Computed values

Heusler Co2FeIn (Fm-3m) by PBEsol (remark: without LO-TO splitting) -> highest optical phonon frequency at Γ 246 cm-1
HgZn3Se2STe (Pm) by r2SCAN -> direction-averaged hole mass m_h (harmonic mean) 0.235 mₑ, maximum zone-centre phonon frequency ω_max of the modelled cell 261.7 cm-1, enthalpy of mixing ΔH_mix from the Pm end members Hg4Se2STe and Zn4Se2STe 22.13 meV atom⁻¹